DFT results

O on the As site next to Se on the As site (O$_{As}$–Se$_{As}$) in zinc-blende gallium arsenide (charge +1, spin 1/2, about Cs symmetry, nucleus: As with 4 Ga at 2.45 to 2.47 Å, 10.24 Å from the atom with the most spin) was studied in PBEsol on HSE06 geometries (remark: this charge is never the stable one), where its Voronoi atomic spin population ρ equals 0.006 electrons. Within RPBE//rev-vdW-DF2, the reaction Ni(dmap)2(g) + 3/2 [Al(CH3)2Cl]2(g) → NiAl(s) + 1/2 Al(dmap)(CH3)2(g) + 3/2 Al(dmap)Cl2(g) + 5 CH3(g) (dmap: 1-dimethylamino-2-propoxide) (remark: this method missed its lab check, putting depositions too far uphill) is found to have a ZPE-uncorrected reaction energy (electronic energies only) of 4.72 eV, a reaction Gibbs energy at 200 °C with all gaseous species at partial pressures of 1 bar of 1.11 eV, a reaction Gibbs energy at 300 °C with all gaseous species at partial pressures of 1 bar of 0.46 eV and a reaction Gibbs energy at 400 °C with all gaseous species at partial pressures of 1 bar of -0.18 eV. As on the Se site (As$_{Se}$) in ordered Mg$_{0.25}$Zn$_{0.75}$Se (P-43m, cubic) (ordered alloy, under the most favorable growth conditions for the defect, Δμ_As = -0.22 eV and Δμ_Se = -1.48 eV relative to the elemental phases) was studied in r2SCAN with HSE06 band edges (remark: a lower state may be missing; the defect may not keep this charge in a larger cell; an unsure finite-size correction; not checked against measurements), where its formation energy in the +5 charge state with the Fermi level at the valence band maximum equals 1.62 eV. Al on the Ga site next to Li on the Ga site (Al$_{Ga}$–Li$_{Ga}$) in beta-gallium oxide (charge +1, spin 3/2, on the Ga site with 4 O at a mean 1.84 Å and the Ga site with 6 O at a mean 2.00 Å, about C1 symmetry, nucleus: Li with 4 O at 1.82 to 1.94 Å, part of the defect, 1.94 Å from the atom with the most spin) was studied in DD-PBE0 on HSE06 geometries (remark: the ground state is unsure), where its isotropic HFCC of ⁷Li equals -3.31 MHz, its ⁷Li dipolar hyperfine coupling T (A∥ = a$_{iso}$ + 2T) equals -0.62 MHz, its nuclear quadrupole coupling constant of lithium-7 equals 0.18 MHz and its Voronoi atomic spin population ρ equals -0.008 electrons.